| compound | symmetry | system | method | remark | result |
|---|---|---|---|---|---|
| gas-phase reaction IrI → Ir + I | - | - | r2SCAN-D4//PBE0-D3(BJ) | not checked against measurements; spin-orbit coupling is treated only roughly | bond dissociation energy at 298 K (as an enthalpy) 266.0 kJ mol⁻¹ |
| CsCl-type NiAl Σ3 (112)[1-10] symmetric tilt boundary with Zn replacing Al | - | solute coverage 2.49 atoms/nm² | r2SCAN + Landauer transport | this method missed its lab check on pure metals' clean boundaries; may not be converged | change in specific resistance relative to the clean grain boundary 0.014 fΩ m²; resistance–area product (RA) 0.305 fΩ m²; mean reflection coefficient for electrons 24.2 %; areal Landauer conductance 0.7936 ×10¹⁵ S/m² |
| amorphous multicomponent oxide with In, Ga and Zn cations in a mole ratio of 2:1:1 | - | O atom (bonded to 4 In; 3.34 Å from the defect) at interstitial H (charge -1; as a hydroxyl; nearest metals Zn at 2.5 Å, Zn at 2.6 Å, In at 2.6 Å, In at 2.8 Å and Ga at 2.8 Å) | DFT (r2SCAN) | not checked against measurements; a learned potential made the glass; metals trap two of the electrons, and in HSE06 such forms are almost never as stable as charge +1; includes a lasting rearrangement of the glass; without the cell's charged background, about 0.2 eV higher per unit of positive charge; with the core hole its sign may differ | initial-state ΔBE(O 1s) vs. the O mean in the defect-free film -0.17 eV; initial-state O 1s core-level shift (CLS) from the same atom's binding energy in the pristine structure 0.06 eV |
| the gas-phase reaction GeH3(OtBu) → GeH3(OH) + Me2C=CH2 | - | - | r2SCAN-D4//PBE0-D3(BJ) | not checked against measurements | ΔH_298K for the reaction 60.9 kJ mol⁻¹ |
| N2O(ads) → NO(ads) + N(ads) on the Rh(111) surface | - | - | optB88-vdW//rev-vdW-DF2 | not checked against measurements | reaction energy at infinite separation of the adsorbed species -1.86 eV |
| alpha-quartz silica | P3221 | Pt_i center, most stable geometry for each charge state | hybrid DFT (HSE06) | not checked against measurements | ΔEf (q = 0) at a hydrostatic volume change ΔV/V0 = -1.5% 74 meV; ΔEf (q = 0) at a hydrostatic volume change ΔV/V0 = +1.5% -72 meV; E_form(ε_biax = -2%) − E_form(ε_biax = 0), (001) plane, q = 0 180 meV; E_form(ε_biax = +2%) − E_form(ε_biax = 0), (001) plane, q = 0 -152 meV; formation enthalpy change of the defect in charge state 0 with uniaxial loading along [100] to -1% strain, preferred orientation 22 meV; formation enthalpy change of the defect in charge state 0 with uniaxial loading along [100] to +1% strain, preferred orientation -71 meV |
| ordered Hf0.5Zr0.5O2 | P21 | Cu_Hf center, chemically ordered alloy | hybrid DFT (HSE06) | less sure for a partly filled d or f shell; the host's gap may be too narrow; this method missed its lab check | (+1/-1) thermodynamic transition level above the valence band edge 1.26 eV; (+1/-1) thermodynamic transition level below the conduction band edge 4.49 eV; (-1/-2) thermodynamic transition level above the valence band edge 1.40 eV; (-1/-2) thermodynamic transition level below the conduction band edge 4.35 eV; (-2/-3) thermodynamic transition level above the valence band edge 3.99 eV; (-2/-3) thermodynamic transition level below the conduction band edge 1.75 eV |
| ZnO (P63mc) with In on 2.08% of the Zn sites (8.8×10²⁰ cm⁻³) | - | periodic array of neutral dopants, at the undoped r2SCAN lattice, no spin-orbit coupling | TASK on r2SCAN geometries | not checked against measurements | EV(doped) − EV(undoped) with the host cores aligned -0.013 eV; fraction of spectral weight preserved at the valence band edge 96 %; percentage contribution of indium to the valence band maximum (VBM) 0.1 %; CBM shift upon doping, with host-core alignment -0.157 eV; remaining spectral weight at the bottom of the conduction band 98 %; fraction of the conduction band edge state on indium 5.1 % |
| free-standing (111) slab of polar orthorhombic (Pca21) HfO2 with 3 cation layers | - | P ∥ c, 4 H2O(ads) per face and 1 H⁺ transferred (+ face → − face) per 45 Å² cell | one-shot HSE06 on r2SCAN+rVV10 orbitals and geometries | not checked against measurements; the lowest empty level may be a vacuum state; some molecules are loosely bound and turn easily; sensitive to the arrangement of H; the k-mesh can miss a band edge | Eea (positively polarised face) 1.42 eV; P− surface electron affinity 0.54 eV; theoretical band gap (counting any surface states) 5.5 eV |
| amorphous In-Zn oxide (In:Zn = 1:1) | - | O atom (bonded to 2 In and 1 Zn; to 3 In and 1 Zn without the defect; 3.39 Å from the defect) at an O vacancy (charge 0; the missing O was bonded to 3 In and 1 Zn; nearest metals Zn at 1.8 Å, In at 2.0 Å, In at 2.5 Å, In at 2.7 Å and Zn at 2.8 Å) | LAK on r2SCAN geometries | such values missed their lab check; a learned potential made the glass | ¹⁷O quadrupolar coupling constant C_Q 2.97 MHz |
| interstitial H2 molecule in a-InGaZnO of composition In:Ga:Zn = 4:2:3 | - | averaged over sites bordering voids | HISS + transition-state theory with r2SCAN prefactors | a learned potential made the glass; not checked against measurements | decimal logarithm of the lowest-barrier H2 hopping rate per second at 100 °C, charge 0 -8.1; decimal logarithm of the lowest-barrier H2 hopping rate per second at 250 °C, charge 0 -2.2; decimal logarithm of the lowest-barrier H2 hopping rate per second at 400 °C, charge 0 1.1 |
| F interstitial in amorphous InGaZnO4 | - | site occupied as fluoride at defect charge -1, F shared by two In cations 2.08 and 2.15 Å away, electron chemical potential at the CBM, ½F2 reference state | hybrid DFT (HSE06) | a learned potential made the glass; not checked against measurements; one site in one model | formation energy in charge state -1 -2.88 eV |
| AlN (wurtzite), Zn content 8.33% and Si content 8.33% of cation sites | - | (0001) film, +1% biaxial strain, one Al40Zn4Si4N48 SQS, lowest-barrier unconstrained switching path found, 48 f.u. | r2SCAN+rVV10 | not checked against measurements | ΔEsw (switching barrier) 86.1 meV per formula unit |
| amorphous In-Ga-Zn oxide (In:Ga:Zn = 1:1:4) | - | O atom (bonded to 1 In and 3 Zn; 3.20 Å from the defect) at an O vacancy (charge +2; the missing O was bonded to 4 Zn; nearest metals Zn at 2.0 Å, Zn at 2.1 Å, Zn at 2.2 Å, Zn at 2.8 Å and Zn at 3.3 Å) | DFT (r2SCAN) | not checked against measurements; a learned potential made the glass; without the cell's charged background, about 0.2 eV higher per unit of positive charge; with the core hole its sign may differ | initial-state ΔBE(O 1s) vs. the O mean in the defect-free film -0.15 eV; initial-state O 1s core-level shift (CLS) from the same atom's binding energy in the pristine structure 0.14 eV |
| calcium interstitial in hydrogenated SiCN glass, 39 at.% hydrogen | - | q = +1, midgap Fermi level, mean over the most stable site in each supercell | DD-PBE0 on r2SCAN geometries | not checked against measurements; the glass is a bond-switching model; charge or spin leaves the guest in some cells; the glass settled further in some cells | incorporation energy relative to an isolated Ca atom -1.59 eV |
| hafnium silicate | I41/amd | Vac_Hf–Vac_O pair, charge -2, atom: O with 2 Si at 1.65 to 1.76 Å and 1 Hf at 2.31 Å, 4.2 Å from the defect | HSE06 ΔSCF on r2SCAN geometries | such values missed their lab check | O 1s core-level shift relative to the perfect crystal 0.97 eV |
| Co(CH2CHCH2)(CO)* dissociation to Co(CO)* + CH2CHCH2* on CoSi2(111)-Si | - | - | harmonic transition-state theory on optB88-vdW//rev-vdW-DF2 | the same calculation in rev-vdW-DF2 missed its lab check on barriers | lg(k_fwd/s⁻¹) at 200 °C 8.8; lg(k_fwd/s⁻¹) at 300 °C 9.7; lg(k_fwd/s⁻¹) at 400 °C 10.4; log10(k_rev/s⁻¹) at 300 °C, per site at unit coverages 6.7 |
| rhombohedral indium monoselenide | - | Si_Se center, site 3a, first coordination shell 3 × In, average site–In distance 2.65 Å | hybrid DFT (HSE06) | - | minimum Si–In interatomic distance in charge state 0 2.53 Å; off-center displacement of Si (charge state 0) 0.20 Å; minimum Si–In interatomic distance in charge state -1 2.54 Å; off-center displacement of Si (charge state -1) 0.12 Å |
| otherwise H-terminated Si(001)-2×1 | - | band of the bend of SiH bonded to Cl and two Si (mixed with the wag of SiH2 bonded to two Si; the lower in wavenumber of 2 such; one mode per cell) at the reacting site before the step Cl* + H* → HCl(g) (with both atoms from the first of two neighbouring top atoms that aren't dimerised (SiH-Cl and SiH-H); each site atom also has an outer H), computational cell 2.4 nm² in area | DFT-PBEsol | - | harmonic frequency 608 cm^-1 |
| SiO2/Si0.75Ge0.25(110) strained to Si | - | O vacancy (charge 0; 4.7 Å into the amorphous SiO2 from the interface; nearest its centre are Si at 1.2 Å, Si at 1.4 Å and O at 2.1 Å) in a stack | PBEsol on HSE06 geometries | atoms' shifts narrowly missed their lab check; one small model of the interface | initial-state Si 2p binding energy shift due to the defect, for a single atom 1.2 Å from the defect centre -0.22 eV; initial-state Si 2p binding energy shift due to the defect, for a single atom 1.4 Å from the defect centre -0.24 eV; initial-state O 1s binding energy shift due to the defect, for a single atom 2.1 Å from the defect centre 0.02 eV; initial-state O 1s binding energy shift due to the defect, for a single atom 2.3 Å from the defect centre 0.00 eV; defect-induced O 1s core-level binding energy shift (initial-state approximation, single atom at 2.4 Å from the defect centre, lower-valued of 2 groups there) 0.05 eV; defect-induced initial-state O 1s binding-energy shift for one atom 2.4 Å from the defect center (higher-valued of 2 site types at that distance) 0.14 eV |
| wet-etch step in which aqueous HF2⁻ breaks the Ge-H bond of SiGe (modeled as the cluster Ge(GeH3)2(SiH3)-H) | - | 3 additional explicit water molecules, 1 M etchant, direct pathway without adduct formation | LC-ωPBE-D3(BJ)/SMD//B3LYP-D4 | this method missed its lab check; ωB97M-V's barriers for Ge and SiGe are far above those from measured etch rates | ΔG‡ at 25 °C (maximum rise in G from the reactants or any prior minimum) 142.8 kJ mol⁻¹; lg(k/s⁻¹) per bond from Eyring theory at 25 °C and c(etchant) = 1 mol/L -12.2 |
| amorphous organosilicate dielectric (SiCOH) containing one -CH3 group per silicon atom (simulated as Si22C22O33H66) | - | reaction Si-O + H2O → Si-OH + H-O of one molecule with one Si-O bond, minimum encountered when sampling such bonds | rev-vdW-DF2 on r2SCAN+rVV10 geometries | barely checked against measurements; the glass is a bond-switching model; probably about 0.2 eV too low, to judge by coupled cluster on molecules | ΔE‡ (relative to the separated gas molecule and glass) 0.98 eV |
| reactant complex of the gas-phase ligand exchange SiH3N(CH3)2 + Al(CH3)3 → SiH2(CH3)(N(CH3)2) + AlH(CH3)2 | - | singlet state | ωB97M-V//ωB97X-D3(BJ) | not checked against measurements | ΔH_298 with respect to the isolated reactants -95.3 kJ mol⁻¹ |
| wurtzite GaN | P63mc | Ge on Ga's site next to interstitial H, net spin 0 μB at charge +2 and 1 μB at charge +1, in a metastable form at charge +2 | r2SCAN + one-dimensional multiphonon theory with HSE06 coupling | one charge is never the lowest (negative U); the pair isn't bound at some charges; other routes probably dominate; such values missed their lab check badly, and real capture can be far faster | direct non-radiative multiphonon capture cross-section for holes at 300 K, defect initially in charge state +1 2.5e-22 cm² |